Calculated properties

PbSiC2 (P3m1), (0001) plane strained biaxially by -3% / PBE / lattice constant a 3.304 Å / lattice constant c 5.759 Å / density 7.907 g/cm³ / mean distance to the nearest neighbour 1.962 Å / shortest distance from Pb to its first shell of neighbours 2.169 Å / longest distance from Pb to its first shell of neighbours 2.317 Å
NbMoS4 (P-6m2) / PBE+D3(BJ) / lattice constant a 3.226 Å / lattice constant c 11.97 Å / density 4.879 g/cm³ / mean distance to the nearest neighbour 2.433 Å / shortest distance from S to its first shell of neighbours 2.415 Å / longest distance from S to its first shell of neighbours 2.451 Å
TaMo5 (Cmmm), +1% biaxial strain in the (001) plane / PBE / lattice constant a 4.554 Å / lattice constant b 13.63 Å / lattice constant c 3.165 Å / density 11.17 g/cm³ / mean distance to the nearest neighbour 2.747 Å / shortest distance from Mo to its first shell of neighbours 2.733 Å
MnCoNi (P3m1), +1.5% biaxial strain in the (0001) plane / PBEsol / lattice constant a 2.467 Å / lattice constant c 5.937 Å / density 9.158 g/cm³ / mean distance to the nearest neighbour 2.401 Å / shortest distance from Co to its first shell of neighbours 2.373 Å / longest distance from Co to its first shell of neighbours 2.485 Å